Calculated properties

reaction Mo(CH2CHCH2)Cp(CO)2* → MoCp(CO)2* + CH2CHCH2* on Mo(110) precovered with 1.1 (Cp) per nm², 1.75 nm² of surface per periodic cell
functional: rev-vdW-DF2
remark: the saddle has no imaginary mode on a rigid slab
molybdenum-carbon distance in the activated complex (bond being broken): 3.30 Å
q_ads(TS), net Bader charge: -2.79 e
ΔZPE‡ (forward): 0.00 eV